{"compound": "Rb2NaCoF6", "space_group": "Immm", "system": "(110) surface, ending in half a plane of Rb over F", "method": "r2SCAN+U", "direction-averaged surface stress (tensile positive) [N/m]": 0.4}